DFT results

r2SCAN meta-GGA run on PtKCsF₆ (P3̄1c) finished: fluorine 2p occupation number per atom = 5.6, band center ε_2p − E_VBM of occupied F states = -3.16 eV
r2SCAN meta-GGA run on ScK₂IO₆ (R3̄m) finished: mean net atomic charge of K from Bader analysis = 0.87 e, mean net atomic charge of Sc from Bader analysis = 2.10 e, mean net atomic charge of I from Bader analysis = 3.67 e, mean net atomic charge of O from Bader analysis = -1.25 e
r2SCAN+rVV10 run on PbThI6 (P-31c) finished: average electron effective mass = 0.96 m₀
r2SCAN meta-GGA run on In₄SrBa₈N (I4/m) finished: volume dependence of the magnetic moment, ∂ln m/∂ln V = 0.85, bulk modulus −V(∂P/∂V) = 18.7 GPa
r2SCAN+rVV10 run on C₁₅H₁₅F₃N₄O₂ (P1̄) finished: volume per atom = 9.3 Å3/atom
r2SCAN+U run on Mg₃MnO₈B₂ (C2/m) finished: Js = 0.27 T
r2SCAN meta-GGA run on NbNaKOF₅ (P4/nmm) finished: hydrostatic pressure coefficient of the energy gap = 7.8 meV/GPa, calculated dE_g/d ln V = -0.27 eV, calculated direct-gap volume deformation potential aV = -0.36 eV, bulk modulus −V(∂P/∂V) = 34.8 GPa
r2SCAN+rVV10 run on Hg₂AsBr (Pmma) finished: energy above the convex hull = 26 meV/atom, energy of cohesion = 1.75 eV per atom, density = 7.73 g/cm^3, formation energy with SOC = -0.253 eV per atom
r2SCAN meta-GGA run on CsOCN (Ima2) finished: average electron effective mass = 0.55 m₀
r2SCAN meta-GGA run on LaEuRu4Si4 (P4/mmm) finished: ρλ figure of merit along the worst transport axis = 20.2 ×10⁻¹⁶ Ω m², spin polarisation of the current = -10 %
r2SCAN meta-GGA run on tetragonal TiCaO₃ perovskite finished: r2SCAN band gap before spin-orbit correction = 2.74 eV; vs measured: TiCaO3 (Pnma): band gap = 3.5 eV (approximate value)
r2SCAN meta-GGA run on TcRb₅O₄F₂ (Amm2) finished: separation of the two highest valence bands in the VBM spin channel = 0.09 eV
r2SCAN+rVV10 run on C₉H₁₀ClNO₃ (Cc) finished: carbon 2p occupation number per atom = 2.6, band center ε_2p − E_VBM of occupied C states = -4.40 eV, hydrogen 1s occupation number per atom = 0.6, band center ε_1s − E_VBM of occupied H states = -5.82 eV, oxygen 2p occupation number per atom = 4.7, band center ε_2p − E_VBM of occupied O states = -3.57 eV
r2SCAN+U run on PuMnAgO₆ (P3̄1c) finished: heat of formation = -1.70 eV per atom
r2SCAN meta-GGA run on filled skutterudite Ru₄LaP₁₂ finished: ε2^inter(3 eV) = 15, ε2^inter(5 eV) = 17
r2SCAN meta-GGA run on Al₃IrSc₂ (R3̄m) finished: plasma frequency ωp = 4.28 eV, root-mean-square Fermi velocity = 4.50 ×10⁵ m/s, electrical resistivity times electron MFP = 12.8 ×10⁻¹⁶ Ω m², minimum plasma energy ħω_p = 4.18 eV, largest principal plasma frequency = 4.48 eV, product of bulk resistivity and mean free path (ρ0λ) along the optimal axis = 11.1 ×10⁻¹⁶ Ω m²
r2SCAN+rVV10 shifted to the HSE06 gap run on TcKCsI₆ (P312) finished: ordinary refractive index at 589 nm = 2.32, refractive index along the c axis at 589 nm = 2.51
r2SCAN+rVV10 run on Bi₃InBa₂ (Pnma) finished: barium 5p occupation number per atom = 6.0, barycentre of the filled part of the Ba 5p band referenced to the Fermi energy = -14.10 eV, indium 5s occupation number per atom = 1.4, barycentre of the filled part of the In 5s band referenced to the Fermi energy = -5.34 eV, indium 5p occupation number per atom = 2.0, bismuth 6s occupation number per atom = 1.8
r2SCAN meta-GGA run on Ni₂Sr₃As₃ (Cmcm) finished: ratio of absorption cross-section to particle volume for a small sphere suspended in water at wavelengths of 400 to 700 nm = 20 μm²/μm³, ratio of absorption cross-section to particle volume for a small sphere suspended in water at wavelengths of 700 to 1350 nm = 4.6 μm²/μm³
r2SCAN+rVV10 run on Tl₄IBr₃ (Cmmm) finished: heat of formation = -0.86 eV per atom
r2SCAN meta-GGA run on Sn₂RhMg₂ (C2/m) finished: CIELAB lightness L* = 78, a* (CIELAB colour) = 0.00, yellowness (b*) = 0.00, chroma in the CIE L*a*b* colour space = 1
r2SCAN meta-GGA run on Fe5Pt (Cmmm) finished: plasma frequency ωp = 6.03 eV, root-mean-square Fermi velocity = 6.18 ×10⁵ m/s, electrical resistivity times electron MFP = 10.8 ×10⁻¹⁶ Ω m², minimum plasma energy ħω_p = 5.92 eV, largest principal plasma frequency = 6.15 eV, product of bulk resistivity and mean free path (ρ0λ) along the optimal axis = 10.5 ×10⁻¹⁶ Ω m²
r2SCAN meta-GGA run on Ca3Pt3Ga (Cmcm) finished: D(EF) with spin-orbit interaction = 0.39 per eV per atom
r2SCAN+rVV10 run on RhCa₂Sb₂ (C2/m) finished: mean net atomic charge of Ca from Bader analysis = 1.37 e, mean net atomic charge of Rh from Bader analysis = -1.06 e, mean net atomic charge of Sb from Bader analysis = -0.84 e
r2SCAN meta-GGA run on BiFe₂Zr₅ (I4/mcm) finished: maximum spin moment within an atomic sphere = 2.29 μ_B, energy of the lowest competing magnetic order relative to the lowest altermagnetic order = -108 meV per magnetic atom
r2SCAN shifted to the HSE06 gap run on YCa₂LiSe₄ (P2/m) finished: n (λ = 589 nm, E at 45° to a) = 2.46, index of refraction along b at a wavelength of 589 nm = 2.49, n (λ = 589 nm, E at 26° to c) = 2.55
r2SCAN shifted to the HSE06 gap run on gamma-MgH2 (Pbcn) finished: long-wavelength index of refraction = 1.87, electronic part of the relative permittivity (εel) = 3.50, refractive index at 589 nm = 1.92, optical birefringence (λ → ∞) = 0.017, 589 nm birefringence = 0.019, Abbe number Vd = 25; vs measured: MgH2 (P42/mnm): refractive index = 1.95 (at 589 nm, middle principal value)
r2SCAN+rVV10 run on MgEuBaTe₃ (Cmcm) finished: orbital-resolved DOS at EF for Ba 5d (eV⁻¹ per Ba atom) = 0.002, orbital-resolved DOS at EF for Eu 5d (eV⁻¹ per Eu atom) = 0.001, orbital-resolved DOS at EF for Eu 4f (eV⁻¹ per Eu atom) = 0.29, orbital-resolved DOS at EF for Te 5s (eV⁻¹ per Te atom) = 0.00, orbital-resolved DOS at EF for Te 5p (eV⁻¹ per Te atom) = 0.002
r2SCAN meta-GGA run on Sn₂ZnPtBa (P4/nmm) finished: ρλ figure of merit along the worst transport axis = 34.5 ×10⁻¹⁶ Ω m²
r2SCAN+rVV10 run on SiH₂ (P2₁/m) finished: mean net atomic charge of Si from Bader analysis = 1.34 e, mean net atomic charge of H from Bader analysis = -0.67 e
r2SCAN meta-GGA run on MgIrPtGa (F-43m) (remark: elastically unstable) finished: density = 13.9 g/cm^3
r2SCAN meta-GGA run on Ir₃Co₃Mo₂ (P6̄m2) finished: volume per atom = 13.2 Å3/atom